{"formula": "fluorine-passivated Si(100)-2×1 surface with a single F on every dimer atom", "case": "C atom (in CH3; bonded to 3 H, and to Si of the surface) of reacted InMe3 (split into C2H6FIn (with F from the slab, with no bond to the surface) and CH3 (on Si)), surface coverage 0.85 nm⁻²", "xc": "r2SCAN ΔSCF on r2SCAN+rVV10 geometries", "remark": "its lab check passed, but had no case like this; other products may be lower", "C 1s BE (vs. E_vac of the adsorbate-free surface, one-point calibration to experiment) [eV]": 290.09}
{"formula": "α-cristobalite SiO₂(101) surface with 2.4 OSi(CH3)3 and 2.4 OH groups per nm²", "case": "C atom (in C2H4O2; bonded to 2 O and C, and to C of the surface) of reacted acetic acid (turned into C3H7O2 (with CH3 from the slab, on Si)), surface coverage 0.61 nm⁻²", "xc": "HSE06 ΔSCF on r2SCAN+rVV10 geometries", "remark": "its lab check passed, but had no case like this; one of several forms of this termination; other products may be lower", "C 1s BE (vs. E_vac of the adsorbate-free surface, one-point calibration to experiment) [eV]": 293.17}
{"formula": "bare Ru(0001)", "case": "C atom (bonded to 3 H and N; one of 8 alike) of intact adsorbed Zr(NMe2)4, coverage 0.99 per nm²", "xc": "RPBE ΔSCF on r2SCAN+rVV10 geometries", "remark": "its lab check passed, but had no case like this", "binding energy Eb of the carbon 1s level with respect to the Fermi energy after calibration to one experimental line [eV]": 285.41}
{"formula": "clean Al(111) surface", "case": "C atom (in CF; bonded to F, and to 3 Al of the surface) of reacted CF2 (split into CF (on Al) and F (on Al)), surface coverage 0.91 nm⁻²", "xc": "r2SCAN ΔSCF on r2SCAN+rVV10 geometries", "remark": "its lab check passed, but had no case like this; other products may be lower", "binding energy Eb of the carbon 1s level with respect to the Fermi energy after calibration to one experimental line [eV]": 283.58}
{"formula": "clean Ir(111) surface", "case": "C atom (bonded to 3 H and Pt; C-Pt 2.03 Å; one of 2 alike) of intact adsorbed Pt(MeCp)Me3, surface coverage 0.98 nm⁻²", "xc": "RPBE ΔSCF on r2SCAN+rVV10 geometries", "remark": "its lab check passed, but had no case like this; a charge-transfer final state, so the main line may lie higher", "binding energy Eb of the carbon 1s level with respect to the Fermi energy after calibration to one experimental line [eV]": 284.36}
{"formula": "hydroxylated m-HfO₂(1̄11) slab with 2.3 singly coordinated and 2.3 bridge-bonded OH groups per nm² of surface", "case": "C atom (bonded to 2 H, O and C; one of 3 alike) of intact adsorbed (3-aminopropyl)triethoxysilane, surface coverage 0.76 nm⁻²", "xc": "r2SCAN ΔSCF on r2SCAN+rVV10 geometries", "remark": "its lab check passed, but had no case like this; partly dissociated, with a bond stretched by over 18%; a bond of the surface opens", "C 1s BE (vs. E_vac of the adsorbate-free surface, one-point calibration to experiment) [eV]": 291.28}
{"formula": "Al₂O₃ (amorphous, 7.2 surface OH per nm²)", "case": "C atom (bonded to 3 H and C; 0.8 Å above the adsorbate-free surface's top heavy atom) of intact adsorbed acetylacetone (enol), surface coverage 0.90 nm⁻²", "xc": "HSE06 ΔSCF on r2SCAN+rVV10 geometries", "remark": "one small patch, and a learned potential made the glass; the surface is metastable, as it has a lower form", "C 1s BE (vs. E_vac of the adsorbate-free surface, one-point calibration to experiment) [eV]": 291.05}
{"formula": "Mo(110) surface with a 1/2 ML (2×1) oxygen overlayer in threefold sites", "case": "C atom (in C4H10AlO; bonded to H, O and 2 C) of reacted AlMe2(OiPr) (split into C4H10AlO (on Mo and O) and CH3 (on Mo)), surface coverage 0.89 nm⁻²", "xc": "RPBE ΔSCF on r2SCAN+rVV10 geometries", "remark": "its lab check passed, but had no case like this; other products may be lower", "binding energy Eb of the carbon 1s level with respect to the Fermi energy after calibration to one experimental line [eV]": 286.41}